Computed values

GGA-PBEsol gives fluorite-type copper dialuminide a lowest optical phonon frequency at Γ (imaginary shown as negative) of 263.8 cm-1.

HSE06@PBE gives InGaAl8As10 (Cm, monoclinic) ((100)-plane biaxial strain: +2%) a theoretical energy gap of 1.6 eV.

GGA-PBEsol predicts that Sc5Nb (Pmm2) has a density of 4.007 g cm⁻³, an average nearest-neighbor distance of 2.904 angstrom, a length of lattice vector a of 3.096 angstrom, a length of lattice vector b of 4.903 angstrom, a c-axis lattice parameter of 8.672 angstrom and a first-shell ⟨d⟩ at the Sc site of 3.181 angstrom.

GGA-PBE gives Ta3Mn8Hg (Cm) a largest single-site spin moment (m_max) of 1.260 μB.